Within MACE-MPA-0 (machine-learned potential), orthorhombic NiPS [Pca2_1] is found to have a ΔHf of -0.37 eV per atom. the tetragonal ordered W0.5Mo0.5Ge2 (110) surface [P4/mmm] (4.7 Å film) was studied in vdW-DF3-opt1, where its mean density of states in a window of roughly ±0.2 eV centred on EF equals 0.728 states/eV per atom. Within DFT (PBEsol), tetragonal ScIrCoB2 [I-4m2] is found to have a mean density of states in a window of roughly ±0.4 eV centred on EF of 0.499 states/eV per atom. the rhombohedral Li2HCl (11-20) surface [R-3m] (5.0 Å film) was studied in HSE06@PBE, where its calculated E_gap equals 4.37 eV.